{"compound": "trigonal Zn2MgN2", "space_group": "P-3m1, trigonal", "method": "r²SCAN, averaged at 300 K", "mean hole mass [mₑ]": 1.10}
{"compound": "TaI2ClF6", "space_group": "Cc", "method": "HSE06", "calculated least direct gap [eV]": 2.39}
{"compound": "monoclinic RbInO4H4", "space_group": "C2, monoclinic", "method": "r²SCAN", "energy of formation [eV/atom]": -1.4}
{"compound": "LiBBr4", "space_group": "Cmcm", "method": "HSE06", "calculated least direct gap [eV]": 5.01}
{"compound": "rhombohedral Be3Na2O4", "space_group": "R32, rhombohedral", "method": "r²SCAN", "electronic permittivity": 2.72, "lowest optical vibration [cm⁻¹]": 64, "highest vibration at Γ, with the longitudinal shift [cm⁻¹]": 1127, "polar coupling factor 1/ε∞ − 1/ε0": 0.317}
{"compound": "rhombohedral ZrHfO2Se2", "space_group": "R3, rhombohedral", "method": "r²SCAN with independent particles and HSE06's gap", "electronic permittivity by independent particles": 7.41, "Abbe number": 13.9, "spread of the onset of absorption between polarisations [eV]": 0.00, "limiting solar efficiency of a film 500 nm thick [%]": 1.2, "absorption coefficient at 589 nm [per μm]": 0.00}
{"compound": "cubic Th3GaSe3", "space_group": "Pm-3m, cubic", "method": "r²SCAN+rVV10", "calculated band gap [eV]": 0.0}
{"compound": "half-Heusler RuZrSb", "method": "PBEsol", "phonon-limited resistivity at 300 K [μΩ cm]": 56}